Simulation summary

Task: estimate the PBEsol result for the (100) surface of MnP-type PdSi (13.9 Å slab).
Answer: surface energy 1.82 J/m²